Task: estimate the HISS + transition-state theory with r2SCAN prefactors result for V_O in a-In-Ga-O (In:Ga = 3:1) (N = 180 atoms, sample 2) (remark: a learned potential made the glass; not checked against measurements; the highest saddle's energy is only estimated).
Answer: log10 of the defect diffusion coefficient in cm²/s for charge state +2 at 100 °C -27.8, log10 of the defect diffusion coefficient in cm²/s for charge state +2 at 200 °C -21.9, log10 of the defect diffusion coefficient in cm²/s for charge state +2 at 300 °C -18.1 and log10 of the defect diffusion coefficient in cm²/s for charge state +2 at 400 °C -15.4

Q: What does r²SCAN give for a Ga atom (neighbours O at 1.79, 1.82, 1.89 and 1.90 Å; nearest metal Ga at 2.89 Å; 4.61 Å from the defect) at an O vacancy holding two H (charge +1; as H2; the missing O was bonded to 3 Ga; nearest metals Ga at 1.7 Å, Ga at 2.6 Å, Ga at 2.8 Å, Ga at 2.9 Å and Ga at 3.4 Å) in amorphous Ga-Zn-O with Ga:Zn = 5:1 (remark: not checked against measurements; a learned potential made the glass; this method's Ga and In couplings were 30 to 70% too small in two measured radicals; the isotropic part lacks core polarization; this form is never the stable one in HSE06)?
A: The isotropic component of the ⁶⁹Ga hyperfine coupling tensor is 23.2 MHz, the ⁶⁹Ga principal hyperfine coupling (smallest in magnitude) is 22.4 MHz, the ⁶⁹Ga hyperfine coupling Ayy (intermediate-magnitude principal value) is 22.7 MHz and the largest-magnitude principal value of the ⁶⁹Ga hyperfine tensor is 24.5 MHz.